Simulation summary

Calculations on Mg0.0625Cd0.0625Zn0.875O/ZnO, coherently strained to (10−10)-oriented ZnO with HSE06 with spin–orbit coupling (remark: this method failed a lab check: barrier for holes) yield a valence band offset of Mg0.0625Cd0.0625Zn0.875O with respect to ZnO of -0.0382 eV.